Relaxed structures from a DFT study of ZrCp(NMe2)3 adsorbed on Ir(111), with a quarter layer of O in fcc hollows (2×2)

They can include metastable forms and reference structures, such as a clean host or a free molecule. Learned potentials proposed many of the starting structures, and made any amorphous part.

A slab (C11H23Ir64N3O4Zr), relaxed in r2SCAN+rVV10 with the first 32 atoms held:
106
Lattice="10.8437 0 0 -5.4218 9.3909 0 0 0 32" pbc="T T F"
Ir 0 1.565 5
Ir 2.711 1.565 5
Ir 5.422 1.565 5
Ir 8.133 1.565 5
Ir -1.355 3.913 5
Ir 1.355 3.913 5
Ir 4.066 3.913 5
Ir 6.777 3.913 5
Ir -2.711 6.261 5
Ir 0 6.261 5
Ir 2.711 6.261 5
Ir 5.422 6.261 5
Ir -4.066 8.608 5
Ir -1.355 8.608 5
Ir 1.355 8.608 5
Ir 4.066 8.608 5
Ir 1.355 0.783 7.213
Ir 4.066 0.783 7.213
Ir 6.777 0.783 7.213
Ir 9.488 0.783 7.213
Ir 0 3.13 7.213
Ir 2.711 3.13 7.213
Ir 5.422 3.13 7.213
Ir 8.133 3.13 7.213
Ir -1.355 5.478 7.213
Ir 1.355 5.478 7.213
Ir 4.066 5.478 7.213
Ir 6.777 5.478 7.213
Ir -2.711 7.826 7.213
Ir 0 7.826 7.213
Ir 2.711 7.826 7.213
Ir 5.422 7.826 7.213
Ir 6.777 2.344 9.401
Ir 9.487 2.348 9.377
Ir 1.365 2.355 9.392
Ir 4.075 2.362 9.414
Ir 0.003 4.689 9.375
Ir 2.725 4.69 9.394
Ir 5.407 4.686 9.413
Ir 8.134 4.688 9.375
Ir -4.065 7.04 9.377
Ir -1.336 7.034 9.405
Ir 4.061 7.032 9.418
Ir 1.358 7.055 9.4
Ir -2.708 9.383 9.373
Ir 0.012 9.386 9.398
Ir 2.698 9.382 9.405
Ir 5.425 9.383 9.373
Ir 0.054 1.594 11.615
Ir 2.644 1.581 11.588
Ir 5.488 1.601 11.618
Ir 8.09 1.598 11.629
Ir 1.342 3.849 11.59
Ir -1.351 3.909 11.557
Ir 6.783 3.867 11.617
Ir -2.657 6.28 11.627
Ir -0.057 6.265 11.592
Ir 2.782 6.308 11.615
Ir 5.401 6.289 11.64
Ir -1.365 8.522 11.615
Ir -4.057 8.605 11.555
Ir 4.095 8.585 11.597
Ir 1.348 8.602 11.708
Ir 4.042 3.89 11.78
O 4.048 0.763 12.797
O 9.522 0.832 12.852
O 1.4 5.46 12.914
O 6.819 5.489 12.869
H 0.927 7.318 13.853
C 1.274 8.362 13.869
N 3.883 3.838 13.952
H 1.864 3.159 14.118
H 3.555 8.401 14.084
H 5.643 8.145 14.179
H 3.084 1.895 14.337
H 5.459 2.442 14.252
H 5.944 4.153 14.354
Zr 3.233 5.971 14.361
C 2.85 2.944 14.527
C 2.583 8.562 14.541
C 5.156 3.441 14.582
H -0.738 9.021 14.648
H 0.334 4.655 14.747
C 0.334 9.066 14.763
H -3.953 7.178 14.96
C 5.887 7.605 15.098
N 4.912 6.57 15.384
H 2.819 3.105 15.611
C 2.414 9.342 15.646
H 5.02 3.394 15.669
C 0.52 5.063 15.739
C 6.434 0.239 15.8
N 1.841 5.658 15.838
H -0.259 5.81 15.948
H 5.937 8.334 15.921
H 8.629 0.318 16.285
H 0.401 4.252 16.473
H 5.997 0.788 16.623
H 6.237 5.412 16.554
C 5.257 5.904 16.626
H 4.52 5.141 16.891
C 2.014 6.237 17.162
H 2.944 6.798 17.234
H 1.195 6.936 17.38
H 5.306 6.622 17.458
H 2.007 5.462 17.943

A slab (C11H23Ir64N3O4Zr), relaxed in r2SCAN+rVV10 with the first 32 atoms held:
106
Lattice="10.8437 0 0 -5.4218 9.3909 0 0 0 32" pbc="T T F"
Ir 0 1.565 5
Ir 2.711 1.565 5
Ir 5.422 1.565 5
Ir 8.133 1.565 5
Ir -1.355 3.913 5
Ir 1.355 3.913 5
Ir 4.066 3.913 5
Ir 6.777 3.913 5
Ir -2.711 6.261 5
Ir 0 6.261 5
Ir 2.711 6.261 5
Ir 5.422 6.261 5
Ir -4.066 8.608 5
Ir -1.355 8.608 5
Ir 1.355 8.608 5
Ir 4.066 8.608 5
Ir 1.355 0.783 7.213
Ir 4.066 0.783 7.213
Ir 6.777 0.783 7.213
Ir 9.488 0.783 7.213
Ir 0 3.13 7.213
Ir 2.711 3.13 7.213
Ir 5.422 3.13 7.213
Ir 8.133 3.13 7.213
Ir -1.355 5.478 7.213
Ir 1.355 5.478 7.213
Ir 4.066 5.478 7.213
Ir 6.777 5.478 7.213
Ir -2.711 7.826 7.213
Ir 0 7.826 7.213
Ir 2.711 7.826 7.213
Ir 5.422 7.826 7.213
Ir 1.349 2.34 9.401
Ir 4.074 2.344 9.38
Ir 6.791 2.336 9.416
Ir -1.355 2.354 9.384
Ir -2.701 4.693 9.385
Ir 0 4.695 9.391
Ir 2.716 4.694 9.374
Ir 5.423 4.69 9.374
Ir -4.057 7.041 9.377
Ir -1.342 7.041 9.407
Ir 1.358 7.06 9.417
Ir 4.066 7.051 9.424
Ir -5.417 9.386 9.369
Ir -2.702 9.384 9.382
Ir 0.02 9.379 9.413
Ir 2.702 9.383 9.398
Ir -4.065 8.609 11.541
Ir 0.051 1.587 11.589
Ir 2.639 1.603 11.622
Ir 5.464 1.602 11.626
Ir 8.076 1.597 11.584
Ir 1.373 3.844 11.614
Ir -1.343 3.909 11.591
Ir 4.07 3.908 11.554
Ir 6.763 3.877 11.614
Ir -2.666 6.293 11.632
Ir -0.044 6.308 11.631
Ir 2.762 6.261 11.62
Ir 5.395 6.27 11.626
Ir -1.345 8.544 11.635
Ir 4.081 8.551 11.587
Ir 1.425 8.622 11.832
O 4.008 0.808 12.824
O 1.342 5.418 12.843
O 6.791 5.476 12.886
O 9.481 0.822 12.955
H -1.199 3.84 13.313
H -4.299 8.784 13.849
N 1.731 8.775 14.029
H 8.095 3.167 14.054
H 5.798 1 14.298
H 2.637 6.863 14.282
H -0.369 8.788 14.325
C -1.795 3.532 14.429
H 0.888 6.885 14.53
H 4.748 6.927 14.521
C 0.515 9.361 14.62
C 1.812 7.453 14.675
H -1.865 4.563 14.796
C -4.832 8.722 14.794
Zr 9.157 0.526 15.042
N -1.043 2.662 15.14
H 0.99 3.232 15.136
C 5.055 7.752 15.147
H 6.976 2.431 15.489
H 0.593 9.328 15.711
C 0.102 3.282 15.782
H 1.944 7.596 15.758
C 0.734 0.231 15.866
H 1.401 1.076 15.877
H -0.096 4.341 15.983
C 7.079 2.122 16.529
C 4.609 8.048 16.46
N 7.942 0.963 16.684
H 0.33 2.789 16.727
H 6.061 1.914 16.886
C 5.291 9.207 16.905
H 3.886 7.475 17.019
H 7.468 2.983 17.094
H 10.585 0.306 17.858
C 7.805 0.472 18.037
H 6.764 0.178 18.243
H 3.014 8.998 18.224
H 8.063 1.249 18.774
